Within DFT (r2SCAN), TaRuSb (F-43m) (at 600 K) is found to have a lattice thermal conductivity of 11 W/(m K), an isotopically pure lattice thermal conductivity of 11 W/(m K), a lattice thermal conductivity in 100 nm grains of 7.2 W/(m K), a lattice thermal diffusivity of 5.2 mm²/s, an isochoric heat capacity of 2.10 MJ/(m³ K) and a heat capacity weighted anharmonic linewidth percent of frequency of 1.1.

TeSe$_{3}$O (P1) was studied in r2SCAN with spin–orbit coupling (remark: The undoped crystal's own electrons and holes change the coefficient by 10 μV/K or more up to 10¹⁸ per cm³ at 900 K, and the second set's often at heavier doping and lower temperature too. Those values hang on the gap, and on giving electrons and holes the same relaxation time. r2SCAN usually makes a gap too narrow. HSE06 gives these bands a gap of 1.97 eV), where its undoped carriers of each sign (900 K) equals 6.2e+16 per cm³.

Ti2AlN (P63/mmc) was studied in DFT (r2SCAN), where its mean linear thermal expansion (100 K) equals 2.5 ppm/K, its mean linear thermal expansion (200 K) equals 5.8 ppm/K, its mean linear thermal expansion (300 K) equals 7.3 ppm/K, its mean linear thermal expansion (400 K) equals 8.0 ppm/K, its mean linear thermal expansion (500 K) equals 8.4 ppm/K and its mean linear thermal expansion (700 K) equals 8.9 ppm/K. Experiment gives it a linear thermal expansion coefficient of 10.3 10⁻⁶/K (average over a and c axes, high-temperature diffraction).

Ag$_{2}$TiTeO$_{6}$ (R3) (at T = 300 K) was studied in DFT (r2SCAN), where its median speed (heat carriers along the best direction) equals 1.8 km/s and its median lifetime (heat carriers along the best direction) equals 2.0 ps.

ZnV$_{2}$O$_{2}$F$_{8}$ (P$\bar{1}$) was studied in r2SCAN and r2SCAN+rVV10, where its highest polar longitudinal frequency equals 1143 cm-1.

Within r2SCAN with spin–orbit coupling, electron transport in Y$_{2}$Ag$_{2}$Te$_{3}$Se (Cm) (remark: The undoped crystal's own electrons and holes change the coefficient by 10 μV/K or more up to 10¹⁸ per cm³ at 900 K, and the second set's often at heavier doping and lower temperature too. Those values hang on the gap, and on giving electrons and holes the same relaxation time. r2SCAN usually makes a gap too narrow. HSE06 gives these bands a gap of 1.23 eV) is found to have a Seebeck coefficient at 900 K (doping 1e+18 per cm³) of -552 μV/K, a Seebeck coefficient at 900 K (doping 1e+19 per cm³) of -443 μV/K, a Seebeck coefficient at 900 K (doping 1e+20 per cm³) of -253 μV/K and a Seebeck coefficient at 900 K (doping 1e+21 per cm³) of -115 μV/K.

Within DFT (r2SCAN), MgBe2N2 (P-3m1) (at 300 K) is found to have a frequency below which heat is carried in 100 nm grains (50%) of 279 cm-1 and a frequency below which heat is carried in 100 nm grains (90%) of 521 cm-1.

GaAlCr2O6 (R3) (at 300 K) was studied in r2SCAN+U, where its cubic forces at classical thermal displacements percent of harmonic equals 12, its four phonon percent of heat carrying phonons scattering equals 3 and its tunnelling percent of conductivity equals 1.

Al$_{2}$CS (P$\bar{4}$m2) was studied in r2SCAN with spin–orbit coupling (remark: The undoped crystal's own electrons and holes change the coefficient by 10 μV/K or more up to 10¹⁸ per cm³ at 900 K, and the second set's often at heavier doping and lower temperature too. Those values hang on the gap, and on giving electrons and holes the same relaxation time. r2SCAN usually makes a gap too narrow. HSE06 gives these bands a gap of 1.18 eV), where its undoped conductivity over relaxation time (600 K) equals 0.0015 ×10¹⁸ per Ω m s and its undoped conductivity over relaxation time (900 K) equals 0.045 ×10¹⁸ per Ω m s.

Zn$_{2}$CrN$_{3}$ (Cmc2$_{1}$) was studied in DFT (r2SCAN), where its rms displacement along one axis at 298 K (Zn) equals 0.080 Å, its rms displacement along one axis at 298 K (Cr) equals 0.061 Å and its rms displacement along one axis at 298 K (N) equals 0.074 Å.

Electron transport in CdZnSeS (P3m1) was studied in r2SCAN with spin–orbit coupling, where its highest power factor over relaxation time (300 K) equals 1.5 ×10¹⁰ W/(m K² s), its highest power factor over relaxation time (600 K) equals 4.1 ×10¹⁰ W/(m K² s) and its highest power factor over relaxation time (900 K) equals 7.5 ×10¹⁰ W/(m K² s).

Within r2SCAN with spin–orbit coupling, Ba$_{2}$Ca$_{2}$BiPO (I4mm) (remark: The undoped crystal's own electrons and holes change the coefficient by 10 μV/K or more up to 10¹⁸ per cm³ at 300 K, up to 10¹⁹ at 600 K and up to 10¹⁹ at 900 K, and the second set's often at heavier doping and lower temperature too. Those values hang on the gap, and on giving electrons and holes the same relaxation time. r2SCAN usually makes a gap too narrow. HSE06 gives these bands a gap of 0.37 eV) is found to have a undoped carriers of each sign (300 K) of 1.1e+17 per cm³, a undoped carriers of each sign (600 K) of 2.4e+18 per cm³ and a undoped carriers of each sign (900 K) of 9.6e+18 per cm³.